Calculated properties

Crystal  Space group  Theory  K0 [GPa]
CdZn₃Te₄  P4̄3m, No. 215  PET-MAD-S 1.6 (machine-learned potential)  44
ZrTa₃Si₄  Pm, No. 6  PET-OMat-S (machine-learned potential)  186
CsCl-type IrGa  Pm3̄m, No. 221  SevenNet-0 (machine-learned potential)  206
Cd₄SSe₂Te  P3m1, No. 156  SevenNet-0 (machine-learned potential)  42